Calculated properties

- wurtzite GaN (space group P63mc), Ca on Ga's site, charge +1, spin 1, about Cs symmetry, nucleus: Ga with 4 N at 1.93 to 1.95 Å, 3.4 Å from the atom with the most spin, mean of 2 alike: PBEsol on HSE06 geometries (remark: the isotropic part lacks core polarization) Fermi contact term for ⁶⁹Ga -9.51 MHz, dipolar hyperfine coupling T(⁶⁹Ga) (A∥ = A_iso + 2T) 0.28 MHz